At the HSE06 level, rhombohedral CaHfN2 (R-3m, #166) shows a calculated band gap of 1.48 eV.
According to r2SCAN, a barium dopant on a lanthanum site (Ba_{La}) in monoclinic AcLaRb2Se4 (P2/m, #10) (substituted fraction x = 1/4) has a substitution energy of 2.39 eV.
At the HSE12 level, N substituting for O in MgH4O2At2 (C2/m) (1 in 8) (remark: doubtful) shows a calculated widest gap near the Fermi level of 2.169 eV.
According to r2SCAN, VW3CN3 (P3m1) has a lattice constant a of 2.851 Å and a lattice constant c of 11.23 Å.
At the GAM level, monoclinic Mg2O3Zn (C2/c, #15) shows a volume of 9.9 Å³/atom.
According to LDA, Pt substituting for Ni (8-fold site) in Ti3Ni4 (R-3) (1 in 16) has a density of states within about 0.4 eV of the Fermi level of 0.952 states/eV per atom.
At the PET-OMAD-S (machine-learned potential) level, triclinic As6Ge3Mg4P2Si (P1, #1) shows a formation energy of -0.26 eV/atom.
According to PBEsol, the (001) surface plane of orthorhombic F5KZr (Immm, #71) (9.1-Å-thick slab) has a surface energy of 0.15 J/m2.
At the HISS level, the (100) surface of Ta8Pd (I4/mmm) (19.3 Å film) shows a calculated band gap of 0.00 eV.
According to HISS, the (10-10) surface plane of trigonal Ir3Mg2Sb (P-3m1, #164) (7.7-Å-thick slab) has a density of states within about 0.2 eV of the Fermi level of 0.440 states/eV per atom.
According to rVV10, an isolated sheet of tetragonal Bi2BrIO2 (P4mm, #99) (layer count 2) has a hole mass (harmonic mean over directions) of 0.501 m_e.
At the vdW-DF3-opt2 level, Na2Sc2TiSn3O12 (R3) (remark: doubtful: it includes the strain energy of another functional's geometry) shows an energy of mixing from NaScTi2O6 and NaScSn2O6 in the R3 structure of 3.573 meV/atom.
According to HSE06, the (110) surface plane of cubic CoGaGe (F-43m, #216) (11.8-Å-thick slab) has a work function of 4.68 eV.
At the MVS level, the (101) surface plane of tetragonal GaRhSr (P4/nmm, #129) (3.7-Å-thick slab) shows a work function of 3.12 eV.
According to HSE06, the (100) surface of La3Ni2N3P2 (I4/mmm) (3.8 Å film) has a density of states within about 0.2 eV of the Fermi level of 0.324 states/eV per atom.
At the PBEsol level, the neutral niobium vacancy (V_{Nb}) (site 1 of 2) in alpha-niobium dioxide (supercell of 48 atoms, under niobium-rich conditions) (remark: doubtful) shows a formation energy of 2.68 eV.
According to HSE06, a neutral O interstitial in Sr2PbGe2 (Cmmm) (30-atom cell) has a density of states within about 0.4 eV of the Fermi level of 0.303 states/eV per atom.
According to r2SCAN, an iron dopant on an iridium site (Fe_{Ir}) (site 1 of 3) in orthorhombic AlIr5 (Cmmm, #65) (substituted fraction x = 1/30) has a density of states within about 0.4 eV of the Fermi level of 0.828 states/eV per atom, a spin polarisation near the Fermi level of 2.39 %, a net spin moment of the cell of 2.912 μB and a largest spin moment on one atom of 3.130 μB.
At the PET-OMat-S+D3(BJ) (machine-learned potential) level, orthorhombic K8Li3NaP4 (Imm2, #44) shows a formation energy of -0.36 eV/atom.
According to PBEsol, a vanadium dopant on a molybdenum site (next to 3 S and 3 Se) in orthorhombic Mo3S4Se4W (Imm2, #44) (substituted fraction x = 1/6) has a calculated widest gap near the Fermi level of 0.755 eV and a calculated gap between filled and empty levels of 0.000 eV.
At the r2SCAN level, an arsenic dopant on a silicon site (As_{Si}) (next to 3 Ge and 1 Si) in monoclinic ordered Ge0.75Si0.25 (C2, #5) (substituted fraction x = 1/6) shows a calculated widest gap near the Fermi level of 0.702 eV and a calculated gap between filled and empty levels of 0.000 eV.
At the MACE-MPA-0 (machine-learned potential) level, tetragonal CoNi4Sc5 (P4/mmm, #123) shows a formation energy of -0.47 eV/atom.
At the MS0 level, Ta substituting for In in wurtzite InN (P63mc) (1 in 18) (remark: doubtful: it includes the strain energy of another functional's geometry) shows a substitution energy of -1.86 eV.
At the r2SCAN level, the (001) surface plane of cubic NpB12 (neptunium dodecaboride) (Fm-3m, #225) (7.4-Å-thick slab) shows a density of states within about 0.2 eV of the Fermi level of 0.233 states/eV per atom, a spin polarisation near the Fermi level of -32.95 % and a largest spin moment on one atom of 3.028 μB.